DFT results

the gas-phase dissociation Hf(NMe2)3 → Hf(NMe2)2 + NMe2 by PBE0-D3(BJ)//ωB97X-D3(BJ) (remark: not checked against measurements) => bond dissociation energy at 0 K 3.75 eV
unimolecular decomposition of SiHF₂Br(g) to SiF₂Br(g) and H(g) by B2GP-PLYP-D3(BJ)//ωB97X-D3(BJ) (remark: not checked against measurements) => bond dissociation energy at 0 K 3.97 eV
gas-phase dissociation Al(iPr)3 → Al(iPr)2 + iPr by ωB97M-V//ωB97X-D3(BJ) (remark: not checked against measurements) => bond dissociation energy at 0 K 3.10 eV
the gas-phase dissociation LaCl2(NHMe) → LaCl2 + NHMe by CCSD(T)//ωB97X-D3(BJ) (remark: not checked against measurements) => bond dissociation energy at 0 K 3.98 eV
gas-phase dissociation GaCl2(OiPr) → GaCl2 + OiPr by ωB97M-V//ωB97X-D3(BJ) (remark: not checked against measurements) => bond dissociation energy at 0 K 3.69 eV
unimolecular decomposition of CoH(CO)₄(g) to Co(CO)₄(g) and H(g) by B2GP-PLYP-D3(BJ)//ωB97X-D3(BJ) (remark: not checked against measurements; the double hybrid and the other functionals disagree; spin-contaminated) => bond dissociation energy at 0 K 3.97 eV
GaH(AsH₃) → GaH + AsH₃ (gas phase) by CCSD(T)//ωB97X-D3(BJ) (remark: not checked against measurements) => bond dissociation energy at 0 K 0.14 eV
gas-phase dissociation Mo(MeCp)(NO) → Mo(MeCp) + NO by PBE0-D3(BJ)//ωB97X-D3(BJ) (remark: not checked against measurements; a ground state's spin is unsure) => bond dissociation energy at 0 K 3.58 eV
unimolecular decomposition of CF₂Br₂(g) to CFBr₂(g) and F(g) by PBE0-D3(BJ)//ωB97X-D3(BJ) (remark: not checked against measurements) => bond dissociation energy at 0 K 4.69 eV
unimolecular decomposition of SnBrI₃(g) to SnBrI₂(g) and I(g) by CCSD(T)//ωB97X-D3(BJ) (remark: not checked against measurements) => bond dissociation energy at 0 K 2.28 eV
the gas-phase dissociation InMe2(NSi2H6) → InMe(NSi2H6) + CH3 by CCSD(T)//ωB97X-D3(BJ) (remark: not checked against measurements) => bond dissociation energy at 0 K 2.70 eV
the gas-phase dissociation ZnMe(NHtBu) → Zn(NHtBu) + CH3 by r2SCAN-D4//ωB97X-D3(BJ) (remark: not checked against measurements) => bond dissociation energy at 0 K 3.01 eV
the gas-phase dissociation SbH2(SH) → SbH2 + SH by CCSD(T)//ωB97X-D3(BJ) (remark: not checked against measurements) => bond dissociation energy at 0 K 2.47 eV
gas-phase dissociation BBr3(OMe2) → BBr2(OMe2) + Br by ωB97M-V//ωB97X-D3(BJ) (remark: not checked against measurements) => bond dissociation energy at 0 K 4.11 eV
the gas-phase dissociation ZrF4(py) → ZrF4 + pyridine, py: pyridine by ωB97M-V//ωB97X-D3(BJ) (remark: not checked against measurements) => bond dissociation energy at 0 K 1.06 eV
unimolecular decomposition of AsH(OH)(g) to As(OH)(g) and H(g) by ωB97M-V//ωB97X-D3(BJ) (remark: not checked against measurements) => bond dissociation energy at 0 K 2.81 eV
InH(NH₂)₂ → InH(NH₂) + NH₂ (gas phase) by ωB97M-V//ωB97X-D3(BJ) (remark: not checked against measurements) => bond dissociation energy at 0 K 3.20 eV
gas-phase dissociation GeF4(NHMe2) → GeF4 + HNMe2 by B2GP-PLYP-D3(BJ)//ωB97X-D3(BJ) (remark: not checked against measurements) => bond dissociation energy at 0 K 0.99 eV
gas-phase dissociation Ti(OMe)4 → Ti(OMe)3 + OCH3 by PBE0-D3(BJ)//ωB97X-D3(BJ) (remark: not checked against measurements) => bond dissociation energy at 0 K 3.81 eV
unimolecular decomposition of MnCl(CO)₅(g) to Mn(CO)₅(g) and Cl(g) by r2SCAN-D4//ωB97X-D3(BJ) (remark: not checked against measurements) => bond dissociation energy at 0 K 3.05 eV
unimolecular decomposition of SiF(NCO)(g) to Si(NCO)(g) and F(g) by r2SCAN-D4//ωB97X-D3(BJ) (remark: not checked against measurements) => bond dissociation energy at 0 K 6.22 eV
gas-phase dissociation RhCp(C2H4)(CO) → Rh(C2H4)(CO) + Cp by r2SCAN-D4//ωB97X-D3(BJ) (remark: not checked against measurements) => bond dissociation energy at 0 K 3.59 eV
unimolecular decomposition of SiHBr₃(g) to SiHBr₂(g) and Br(g) by CCSD(T)//ωB97X-D3(BJ) (remark: not checked against measurements) => bond dissociation energy at 0 K 3.86 eV
unimolecular decomposition of SiCl₃(OH)(g) to SiCl₂(OH)(g) and Cl(g) by ωB97M-V//ωB97X-D3(BJ) (remark: not checked against measurements) => bond dissociation energy at 0 K 4.87 eV